rock-salt lanthanum antimonide (Fm-3m), r2SCAN lattice parameters and atomic positions by HSE06 + Boltzmann transport with a constant mean free path (remark: the same calculation in r2SCAN missed its lab check; without dispersion, so weakly bound layers or chains may lie too far apart; its Fermi surface is small, so slight doping could change this greatly) => weak-field ordinary Hall coefficient at 295 K -48.1 ×10⁻¹⁰ m³/C
Ba5Pb3 (I4/mcm), r2SCAN lattice parameters and atomic positions by PBEsol + Boltzmann transport with a constant mean free path (remark: the same calculation in r2SCAN missed its lab check; the structure isn't fully relaxed; so anisotropic that a polycrystal's value can lie far from the mean) => ordinary Hall effect (OHE) coefficient in a weak a-axis magnetic field at 295 K (negative for electrons) -66.5 ×10⁻¹⁰ m³/C, low-field ordinary Hall coefficient RH at 295 K for B ∥ c 66.9 ×10⁻¹⁰ m³/C, low-field ordinary Hall constant at 295 K, averaged over field directions (positive if hole-like) -22.0 ×10⁻¹⁰ m³/C
Y2Ru3Ge5 (Ibam), crystal structure from r2SCAN, cell edges c, a, b in order of increasing length by r²SCAN + Boltzmann transport with a constant mean free path (remark: this method missed its lab check; the mean Hall coefficient's sign depends on the scattering that is assumed; the bands' parts of the mean Hall coefficient nearly cancel, so unequal scattering could change even its sign; so anisotropic that a polycrystal's value can lie far from the mean) => ordinary Hall effect (OHE) coefficient in a weak a-axis magnetic field at 295 K (negative for electrons) -19.2 ×10⁻¹⁰ m³/C, low-field Hall coefficient R0 for H ∥ b at T = 295 K 9.04 ×10⁻¹⁰ m³/C, low-field ordinary Hall coefficient RH at 295 K for B ∥ c 8.27 ×10⁻¹⁰ m³/C, low-field ordinary Hall constant at 295 K, averaged over field directions (positive if hole-like) -0.626 ×10⁻¹⁰ m³/C
Nb6Zn7 (R-3m), r2SCAN lattice parameters and atomic positions by r²SCAN+SOC + Boltzmann transport with a constant relaxation time (remark: the same calculation in r2SCAN missed its lab check on Hall coefficients for a constant mean free path) => ordinary Hall effect (OHE) coefficient in a weak a-axis magnetic field at 295 K (negative for electrons) 5.67 ×10⁻¹⁰ m³/C, low-field ordinary Hall coefficient RH at 295 K for B ∥ c -30.9 ×10⁻¹⁰ m³/C, low-field ordinary Hall constant at 295 K, averaged over field directions (positive if hole-like) -6.52 ×10⁻¹⁰ m³/C
Y2C3 (I-43d), r2SCAN structure by HSE06 + Boltzmann transport with a constant relaxation time (remark: the same calculation in r2SCAN missed its lab check on Hall coefficients for a constant mean free path) => weak-field ordinary Hall coefficient at 295 K 50.0 ×10⁻¹⁰ m³/C
TiPt8 (I4/mmm), r2SCAN lattice parameters and atomic positions by PBEsol + Boltzmann transport with a constant mean free path (remark: the same calculation in r2SCAN missed its lab check; the mean Hall coefficient's sign depends on the scattering that is assumed) => ordinary Hall effect (OHE) coefficient in a weak a-axis magnetic field at 295 K (negative for electrons) 0.105 ×10⁻¹⁰ m³/C, low-field ordinary Hall coefficient RH at 295 K for B ∥ c 0.000 ×10⁻¹⁰ m³/C, low-field ordinary Hall constant at 295 K, averaged over field directions (positive if hole-like) 0.070 ×10⁻¹⁰ m³/C
hafnium dodecaboride (Fm-3m), r2SCAN lattice parameters and atomic positions by HSE06 + Boltzmann transport with a constant mean free path (remark: the same calculation in r2SCAN missed its lab check) => weak-field ordinary Hall coefficient at 295 K -2.28 ×10⁻¹⁰ m³/C
inverse perovskite Ca3TlN, r2SCAN lattice parameters and atomic positions by r²SCAN+SOC + Boltzmann transport with a constant mean free path (remark: the same calculation in r2SCAN missed its lab check; the mean Hall coefficient's sign depends on the scattering that is assumed) => weak-field ordinary Hall coefficient at 295 K 0.251 ×10⁻¹⁰ m³/C